Calculated properties

Q: What does PBEsol give for AgHfPt2 [P4/mmm, #123]?
A: The N(E) within ~0.2 eV of EF is 0.258 states/eV per atom, the mean Fermi velocity ⟨vF⟩ is 7.558 10⁵ m/s, the modulus of rigidity (Hill average) is 68.67 GPa, the aggregate Young's modulus Y (VRH) is 184.9 GPa, the C11 is 251.2 GPa and the C12 is 210.0 GPa.

Task: estimate the PBEsol result for LaAuSn [P63/mmc].
Answer: N(E) within ~0.2 eV of EF 0.415 states/eV per atom, unscreened plasma energy averaged over polarisation directions 1.991 eV, in-plane Drude plasma frequency 2.265 eV, intraband plasma energy for polarisation parallel to the c axis 1.274 eV, product of resistivity and electron mean free path, averaged over directions 56.23 10⁻¹⁶ Ω m² and in-plane ρλ product 46.35 10⁻¹⁶ Ω m²

Task: estimate the r2SCAN result for AlHg2I4In [P1, #1] (under biaxial strain of +2.25% in the (001) plane).
Answer: total energy per atom referenced to zero strain 2.355 meV per atom and average in-plane stress (tensile positive) 0.400 GPa

Q: What does r2SCAN give for Y4Co4Si3Ge [I4mm]?
A: The N(E) within ~0.4 eV of EF is 0.694 states/eV per atom and the frequency of the highest optical mode at Γ in the computed cell is 372.4 1/cm.